First-principles data

1. LiFeO3 (R-3), neutral Li vacancy, 40-atom cell: TASK net spin magnetization integrated over the cell 1 μB, max. atomic spin moment m_s 2.706 μB
2. LT-PtTiGe, Lu_Pt, doped with 12.5% lutetium: PBEsol net spin magnetization integrated over the cell 3 μB
3. Al2CaO4 (P21/m), Nb_Ca, sublattice concentration 1/4: PBEsol net spin magnetization integrated over the cell 1 μB, max. atomic spin moment m_s 0.585 μB
4. FeNaSe2O8 (C2/m), F_O (site 3 of 3), sublattice concentration 1/24: LDA+U net spin magnetization integrated over the cell 14 μB, max. atomic spin moment m_s 4.051 μB
5. LN-type TiZnO3, Re_Ti, sublattice concentration 1/8: PBEsol net spin magnetization integrated over the cell 3 μB
6. LuYO3 (R-3), Sr_Y, sublattice concentration 1/6: LDA (remark: doubtful: the moment doesn't fit the electron count, so bands are partly filled on this k-mesh) net spin magnetization integrated over the cell 0.900 μB, max. atomic spin moment m_s 0.110 μB
7. VMnP2O8F2 (P-1), O_i×, simulation box of 28 atoms: LDA+U net spin magnetization integrated over the cell 8 μB, max. atomic spin moment m_s 3.723 μB
8. MoScCa2O6 (C2/m), N_O (4-fold site), doped with 8.33% nitrogen: HISS net spin magnetization integrated over the cell 1 μB, max. atomic spin moment m_s 0.623 μB
9. CuBC4N4 (P-43m), F_C, sublattice concentration 1/16: LDA net spin magnetization integrated over the cell 1 μB, max. atomic spin moment m_s 1.107 μB
10. YCs3F6 (P-1), V_F× (site 3 of 3), simulation box of 30 atoms: vdW-DF-C09 net spin magnetization integrated over the cell 1 μB, max. atomic spin moment m_s 0.393 μB
11. orthorhombic ZnSiN2, Nb_Si, sublattice concentration 1/8: optB88-vdW net spin magnetization integrated over the cell 1 μB, max. atomic spin moment m_s 0.700 μB
12. Mn2GeI6 (P-31m), V_Mn×, simulation box of 27 atoms: DD-RSH-CAM (remark: not the ground state) net spin magnetization integrated over the cell 23 μB, max. atomic spin moment m_s 4.660 μB
13. MgNa2H4Se2O10 (P-1), Pb_Na, sublattice concentration 1/4: PBEsol net spin magnetization integrated over the cell 1 μB, max. atomic spin moment m_s 0.355 μB
14. Rh2BaF12 (P-1), V_Rh×, simulation box of 30 atoms: rVV10 net spin magnetization integrated over the cell 9 μB, max. atomic spin moment m_s 1.083 μB
15. Cu2Li2TeO6 (C2/m), Hg_Li, sublattice concentration 1/8: optB86b-vdW (remark: doubtful) net spin magnetization integrated over the cell 0.056 μB, max. atomic spin moment m_s 0.501 μB
16. two-layer pseudowollastonite (CaSiO3) (C2/c), Ta substituting for Ca (site 2 of 2), 1 in 6: EV93 net spin magnetization integrated over the cell 3.002 μB, max. atomic spin moment m_s 1.955 μB
17. AlGa5InAs7 (R3m), V_As× (site 5 of 7), simulation box of 42 atoms: r2SCAN+D3(BJ)-ATM (remark: doubtful) net spin magnetization integrated over the cell 0.077 μB, max. atomic spin moment m_s 0.011 μB
18. CdLiPSe4 (I-4), V_P×, simulation box of 35 atoms: r2SCAN net spin magnetization integrated over the cell 1 μB, max. atomic spin moment m_s 0.238 μB
19. AuKCl2 (P63/mmc), Te_Cl, sublattice concentration 1/16: PBEsol+D3 net spin magnetization integrated over the cell 1 μB, max. atomic spin moment m_s 0.863 μB
20. CuF3 (P6322), V_F×, simulation box of 24 atoms: PBEsol (remark: doubtful: the cells may be in different spin or electronic states, so their differences needn't come from the stated change) net spin magnetization integrated over the cell 1 μB
21. Cr2Mo4S4AsSe7 (Pm), pair in the close arrangement: HSE12s (remark: doubtful) net spin magnetization integrated over the cell 8 μB
22. Cd2OS (I-42d), P_S, doped with 25% phosphorus: HSE06 net spin magnetization integrated over the cell 1 μB, max. atomic spin moment m_s 0.298 μB
23. Sn5Ge5Si6 (P3m1), Sb substituting for Ge (site 5 of 5), 1 in 15: LDA (remark: doubtful) net spin magnetization integrated over the cell 0.000 μB, max. atomic spin moment m_s 0.000 μB
24. MnGaAlO4 (Cmcm), neutral Al-on-Ga antisite, 28-atom cell: r2SCAN (remark: not the ground state) net spin magnetization integrated over the cell 20 μB, max. atomic spin moment m_s 4.441 μB
25. PNO (P32), C_N, doped with 16.7% carbon: mTASK net spin magnetization integrated over the cell 0.995 μB, max. atomic spin moment m_s 0.419 μB
26. AgPS4 (P-1), neutral Ag vacancy (site 2 of 2), 36-atom cell: rVV10 net spin magnetization integrated over the cell 1 μB, max. atomic spin moment m_s 0.219 μB
27. AlGa2PAs2 (P3m1), V_As× (site 3 of 4), simulation box of 48 atoms: mTASK (remark: doubtful) net spin magnetization integrated over the cell 1 μB
28. stannite Cu2ZnGeS4 (I-42m), Cr substituting for Cu, 1 in 10: r2SCAN+rVV10 net spin magnetization integrated over the cell 5 μB, max. atomic spin moment m_s 3.742 μB
29. AlInAsSb (R3m), V_Al×, simulation box of 28 atoms: r2SCAN (remark: doubtful: the moment doesn't fit the electron count, so bands are partly filled on this k-mesh) net spin magnetization integrated over the cell 1.517 μB, max. atomic spin moment m_s 0.127 μB
30. Ca3RuO6 (R-3), neutral Cu interstitial, 40-atom cell: r2SCAN+D3(BJ)-ATM net spin magnetization integrated over the cell 9 μB, max. atomic spin moment m_s 1.570 μB
31. Bi4Si3O12 (I-43d), Zn substituting for Bi, 1 in 8: r2SCAN+rVV10 net spin magnetization integrated over the cell 1 μB, max. atomic spin moment m_s 0.053 μB
32. wolframite-type MoNiO4, C_O (next to 2 Mo and 1 Ni), sublattice concentration 1/32: r2SCAN+rVV10 (remark: not the ground state) net spin magnetization integrated over the cell 16 μB, max. atomic spin moment m_s 1.641 μB